[rev-vdW-DF2] HfH(cyclo[CCHCHCHCH])(NH)Cl adsorbed on Hf/N-terminated HfN(100): intra-adsorbate Hf–C bond length = 2.30 Å, longest intra-adsorbate C-C bond length = 1.46 Å, intra-adsorbate Hf–Cl bond length = 2.60 Å, intra-adsorbate Hf–H bond length = 2.12 Å, intra-adsorbate Hf–N bond length = 2.00 Å